Simulation summary

Compound & Case & Theory & Remark & ³¹P principal hyperfine coupling constant (smallest in magnitude) [MHz] & ³¹P A-tensor principal component of second-largest magnitude [MHz] & Largest-magnitude eigenvalue of A(³¹P) [MHz] \\
\hline
cubic gallium(III) phosphide & point defect Cu_Ga, charge 0, spin 1, about C3v symmetry, nucleus: P with 4 Ga at 2.36 to 2.38 Å, 5.92 Å from the atom with the most spin, mean of 6 alike & HSE06 & sensitive to the k-mesh; the isotropic part lacks core polarization & 3.14 & 3.60 & 27.6 \\
alpha-gallium(III) nitride & Fe_Ga-P_N, charge 0, spin 5/2, about C3v symmetry, nucleus: P with 3 Ga at 2.22 Å and 1 Fe at 2.25 Å, part of the defect, 2.25 Å from the atom with the most spin & HSE06 & the isotropic part lacks core polarization & 53.3 & 53.3 & 87.7 \\